Calculations on Cs3 F6 K2 Tl1 [C2/m] with HSE06 yield a calculated band gap E_g of 5.3 eV.
Calculations on As3 In1 Pt4 Sr2 [P4̄m2] with r2SCAN yield a real part of the relative permittivity at 633 nm of -2.7 and an imaginary relative permittivity (2nk) at 633 nm of 13.
With r2SCAN, we obtain for Ti3V2Zn [P4/mmm] an unscreened plasma frequency of 1.63 eV, a √⟨v_F²⟩ of 2.29 ×10⁵ m/s, a resistivity–mean free path product (ρλ) of 45.8 ×10⁻¹⁶ Ω m², a minimum plasma frequency of 1.62 eV, a maximum plasma energy ħω_p of 1.66 eV and a resistivity–mean free path product along the best axis of 42.9 ×10⁻¹⁶ Ω m².
With r2SCAN, we obtain for Ba1 Ca1 In2 Zn2 [P3̄m1] an unscreened free-carrier plasma energy ħω_p of 3.55 eV, a minimum principal-axis bare plasma energy ħω_p,min of 3.23 eV, an energy of the lowest plasmon mode of 10.53 eV, a Q_LSP (−ε′/ε″) at 633 nm of 0.14, a solar energy absorption of an opaque layer of 45 % and a visible transmittance T_vis at a film thickness of 10 nm of 27 %.
With r2SCAN, we obtain for Al1 Ba1 Si1 [Pnma] a real part of the relative permittivity at 633 nm of 4.3 and an imaginary relative permittivity (2nk) at 633 nm of 10.
Calculations on B2 C8 N8 Zn1 [P3̄m1] with r2SCAN+SOC yield a spin splitting of the valence band of 0.00 meV, a valence-band spin-splitting strength α_v of 0.00 eV Å, a spin-orbit-induced spin splitting in the conduction band of 0.00 meV and a coefficient α of the linear-in-k spin splitting in the conduction band of 0.00 eV Å.
With r2SCAN, we obtain for C1 K3 O7 P1 Sr1 [P2₁/m] an E_hull of 28 meV per atom, a cohesive energy of 5.13 eV/atom and a density of 2.86 g cm⁻³.
Calculations on Sc3Ru2Zn [P4/mmm] with r2SCAN (remark: metallic, and in good metals electrons carry most of the heat) yield a Wiedemann–Franz estimate of κ_e at T = 300 K of 64 W/(m·K), a bulk/shear modulus ratio of 2.22, a longitudinal sound velocity v_L of 5.34 km s⁻¹, a transverse acoustic velocity of 2.83 km s⁻¹, a v_m of 3.16 km s⁻¹, a Debye temperature of 366 K and a minimal lattice thermal conductivity (k_min) of 0.92 W/(m·K).
With r2SCAN, we obtain for Rb2MgHf2O6 [R-3] an effective mass of conduction electrons within the a–b plane of 0.50 mₑ and an effective mass of electrons along the crystallographic c axis of 0.76 mₑ.
With r2SCAN, we obtain for Ba1 K2 O4 Zn2 [C2/m] a calculated direct band gap of 2.46 eV.
With r2SCAN, we obtain for As2 Fr1 O8 Sb1 [P3̄] an effective mass of conduction electrons within the a–b plane of 0.54 mₑ and an effective mass of electrons along the crystallographic c axis of 1.0 mₑ.
Calculations on Ta1 Ti2 [P1̄] with r2SCAN yield a Ti spin moment magnitude (with SOC) of 0.34 μ_B and a total spin mag. moment incl. SO coupling of 0.07 μB per formula unit.
Calculations on Sc2Mg2PtCuZn2 [P-4m2] with r2SCAN yield an interband imaginary permittivity ε″ at 3 eV of 9.2 and an interband imaginary permittivity ε″ at 5 eV of 8.1.
Calculations on Br6 Cd1 K1 Sc1 [P3̄1c] with r2SCAN+rVV10 yield a centre of gravity of the occupied Br 4p states with respect to the top of the valence band of -1.24 eV.
Calculations on O7 P2 V1 [P2₁] with r2SCAN+U yield an elastic stiffness C46 of -22.0 GPa.
Calculations on Br6 Cd1 Ga2 [C2/c] with r2SCAN+rVV10 shifted to the HSE06 gap yield a n(0) of 2.00, a clamped-ion dielectric permittivity ε(∞) of 4.00, a n at 589 nm of 2.07, an optical birefringence (λ → ∞) of 0.031, a birefringence at a wavelength of 589 nm of 0.035 and an Abbe coefficient of 18.
Calculations on B4 Be2 Zr3 [C2/m] with r2SCAN yield a ρλ along the worst axis of 14.2 ×10⁻¹⁶ Ω m².
Calculations on Fe1 Mg2 Na3 O6 [C2/m] with HSE06 yield a calculated band gap E_g of 2.4 eV.
Calculations on Au1 Fe2 Pt3 [P4/mmm] with r2SCAN yield an elastic stiffness C11 of 305 GPa, an elastic stiffness C12 of 129 GPa, an elastic stiffness C13 of 177 GPa, an elastic stiffness C33 of 263 GPa, an elastic stiffness C44 of 59.5 GPa and an elastic stiffness C66 of 37.1 GPa.
With r2SCAN, we obtain for Cr5 Rh6 Ru1 [Immm] a ρλ along the worst axis of 12.0 ×10⁻¹⁶ Ω m².
With r2SCAN, we obtain for Au4 Ca2 Sr1 [Immm] a DOS at E_F with SOC of 0.41 per eV per atom.
Calculations on Ca3 Ga2 Rh4 [C2/m] with r2SCAN yield a reflectance (λ = 450 nm) of 52 %, a reflectance (λ = 550 nm) of 50 %, a reflectance (λ = 633 nm) of 53 % and a reflectance (λ = 650 nm) of 53 %.
With r2SCAN, we obtain for In12 La4 Ni1 [Im3̄m] (remark: metallic, and in good metals electrons carry most of the heat) a bulk/shear modulus ratio of 1.58, a longitudinal sound velocity v_L of 3.86 km s⁻¹, a transverse acoustic velocity of 2.26 km s⁻¹, a v_m of 2.51 km s⁻¹, a Debye temperature of 253 K and a minimal lattice thermal conductivity (k_min) of 0.54 W/(m·K).
Calculations on K2Mn2US6 [C2/m] with r2SCAN yield an average QTAIM charge of K of 0.82 e, an average QTAIM charge of Mn of 1.33 e, an average QTAIM charge of U of 2.17 e and an average QTAIM charge of S of -1.08 e.